First-principles data

formula; space group; system; theory; remark; result
amorphous In-Ga oxide (In:Ga = 2:1); -; "O atom (of a hydroxyl; neighbours Ga at 1.96 Å (which has 5 O), Ga at 2.28 Å (5 O), In at 2.28 Å (6 O); H at 0.990 Å; 0.99 Å from the defect) at interstitial H (charge +1; as a hydroxyl; nearest metals Ga at 2.4 Å, In at 2.6 Å, Ga at 2.7 Å, In at 2.7 Å and Ga at 2.8 Å)"; r2SCAN ΔSCF; "a learned potential made the glass; without the cell's charged background, about 0.2 eV higher per unit of positive charge"; oxygen 1s core-level binding energy minus its mean value in the film without defects 1.93 eV
sinoite (Si2N2O); -; B-C pair (B_Si–C_N), charge -1, spin 1/2, about C1 symmetry, nucleus: Si with 1 O at 1.63 Å and 3 N at 1.70 to 1.74 Å, 4.2 Å from the atom with the most spin; r2SCAN on HSE06 geometries; the isotropic part lacks core polarization; "²⁹Si a_iso -8.54 MHz; anisotropic HF interaction constant b for ²⁹Si (defined by A∥ = a + 2b) -0.73 MHz"
Zn-substituted polar orthorhombic Hf0.5Zr0.5O2 with Zn on 3.12% of cation sites and 1.56% of the O sites vacant to compensate it; -; (111) film at 0% biaxial strain, one quasi-random Zr16Hf15ZnO63 cell, uniform polarization reversal with oxygen crossing the cation planes, through Pbcm; r2SCAN+rVV10; -; "volume per cation site at the transition state 33.00 Å3; calculated band gap E_g (at the transition state) 3.76 eV"
interstitial O defect in the near-interface region of an Al2O3/4H-SiC(0001) stack; -; 0.4 Å into the amorphous Al2O3 from interface 2, the C face, (000-1), of 4H-SiC against Al2O3, bonded to 1 C + 2 Si at charge +2, bonded to 1 Al + 1 C at charge -2, Fermi level at the VBM of 4H-SiC, against O2 molecules; DFT-r2SCAN; "one site in one model; includes a wider rearrangement of the stack; involves a charge that breaks a bond of the interface's own; not converged with the cell's size; not checked against measurements"; "ΔE_f, charge state -1 -1.40 eV; ΔE_f, charge state -2 -1.04 eV"
Lu7Pd2Te2; Imm2; r2SCAN structure, axes a < c < b; r2SCAN + spin-orbit coupling; -; "ρ₀λ product along a (constant mean free path approximation) 12.0 ×10⁻¹⁶ Ω m²; ρλ along the b axis at constant λ 149 ×10⁻¹⁶ Ω m²; ρλ along the c axis at constant λ 84.0 ×10⁻¹⁶ Ω m²; ρλ product (constant mean free path, from the direction-averaged conductivity) 29.4 ×10⁻¹⁶ Ω m²"
O vacancy with added H near the amorphous ZrO2/amorphous Al2O3 interface; -; 5.2 Å into the amorphous Al2O3 from interface 1; DFT-HSE06; "one site in one model; a metastable level; the glass itself may hold the carrier; the passivant doesn't stay bonded at the defect; includes a wider rearrangement of the stack; this method missed its lab check"; E_t − E_v (+2/+1), a-ZrO2 0.52 eV
zinc blende GaN with P on 2.08% of the anion sites; -; stress-free, Ga48PN47 cell; DFT-PBEsol; not checked against measurements; lattice parameter a 4.517 Å
bilayer of α-In2Se3-type Al2Se3 (fourfold side down) on α-In2Se3-type Al2Se3 (fourfold side up) in AcBbA CbBaC stacking; -; sites lettered from the bottom, anions in capitals; rev-vdW-DF2 with spin-orbit coupling; not checked against measurements; "E_VBM(Γ) − E_vac (top side) -6.570 eV; layer 1 contribution to the VBM (layers counted from the bottom) 50 %; layer 2 contribution to the VBM (layers counted from the bottom) 50 %; E_C − E_vac (vacuum above, CBM at k = Γ + 0.96(M − Γ)) -5.073 eV; contribution of layer 1 from the bottom to the conduction band minimum 50 %; contribution of layer 2 from the bottom to the conduction band minimum 50 %"
a-InGaZnO (In:Ga:Zn = 3:2:1); -; "O atom (bonded to 2 In and 1 Ga; 3.37 Å from the defect) at an O vacancy (charge 0; the missing O was bonded to 1 In, 2 Ga and 1 Zn; nearest metals In at 1.6 Å, Ga at 1.6 Å, Ga at 2.7 Å, Zn at 3.1 Å and Ga at 3.2 Å)"; LAK on r2SCAN geometries; "such values missed their lab check; a learned potential made the glass; the structure isn't a minimum in HSE06"; C_Q(¹⁷O) 3.70 MHz
interstitially incorporated Mo in amorphous Hf2Si2O5N2; -; charge +3, Fermi level at mid-gap, mean over cells' lowest sites; HSE06 on r2SCAN geometries; "not checked against measurements; a learned potential made the glass"; insertion energy relative to an isolated Mo atom -3.52 eV
uncovered (111) face of rhodium; -; "Cl atom (in Cl4Nb; bonded to Nb) of reacted NbCl5 (split into Cl4Nb (on Rh) and Cl (on Rh)), coverage 1.01 per nm²"; PBEsol ΔSCF on r2SCAN+rVV10 geometries; "not checked against measurements; other products may be lower"; ΔE_B(Cl 2p3/2) + Φ(adsorbate-free surface), relative to the average over 5 Cl bonded to Nb in gaseous NbCl5 -2.49 eV
(0001) surface of α-Al2O3, hydroxylated with 15.3 bridging OH per nm²; -; "reaction O-Ti(OiPr)3* + H2O → O-Ti(OH)(OiPr)2* + iPrOH (co-reactant's ligand exchange; following O-H* + Ti(OiPr)4 → O-Ti(OiPr)3* + iPrOH; the grafted Ti is bonded to one O and two OH of the surface), 1.37 nm² cell"; HSE06-D3(BJ)//r2SCAN+rVV10; not checked against measurements; "energy change on reactant adsorption (adsorbed minus separated) -0.71 eV; reaction energy from separated reactants to separated products 0.35 eV; energy of the separated products relative to the separated reactants for the best site identified 0.27 eV; reaction energy from isolated reactants to adsorbed products (before desorption) -0.31 eV; energy of desorption of the volatile reaction product 0.65 eV"
CoSi2; Fm-3m; Cr diffusing by the vacancy mechanism, on Co's site, paired with a vacancy of Co; optB86b-vdW on r2SCAN geometries; -; magnetic moment of the chromium atom in the minimum-energy configuration 0 μ_B
cubic Y2O3; -; Ca-Ge pair (Ca_Y–Ge_Y), charge +1, spin 1/2, on the Y site with 6 O at a mean 2.28 Å and the Y site with 6 O at a mean 2.28 Å, about C1 symmetry, nucleus: O with 1 Ge at 1.81 Å and 3 Y at 2.46 to 2.68 Å, 2.76 Å from the atom with the most spin; DFT-HSE06; -; "¹⁷O isotropic hyperfine coupling constant -7.18 MHz; anisotropic ¹⁷O hyperfine coupling constant b (A∥ = a + 2b) -9.24 MHz; nuclear quadrupole coupling constant of ¹⁷O -6.40 MHz; asymmetry parameter of the electric-field-gradient (EFG) tensor 0.15; N↑ − N↓ in the atom's Voronoi cell 0.050 electrons; spin-up minus spin-down s occupation in the atom's PAW sphere 0.001 electrons"
rs-Al0.67Sc0.33N with 8.33 cation% Ca and 8.33 cation% Si; -; stress-free, one quasi-random Al24Sc16Si4Ca4N48 cell; DFT-PBEsol; the same calculation in HSE06 missed its lab check; calculated band gap E_g (counting any defect levels) 0.59 eV
amorphous In-Ga-Zn oxide (In:Ga:Zn = 5:1:3); -; O atom (bonded to 4 In at 2.11 to 2.49 Å), defect-free, quenched sample 5; DFT-r2SCAN; "such values missed their lab check; a learned potential made the glass; the sign means little, as η is near 1"; "C_Q(¹⁷O) -0.84 MHz; EFG tensor asymmetry 0.92"